Task: estimate the r2SCAN+rVV10 result for PuIBr [No. 12].
Answer: average net Bader charge per Pu atom 1.41 e, average net Bader charge per I atom -0.67 e and average net Bader charge per Br atom -0.74 e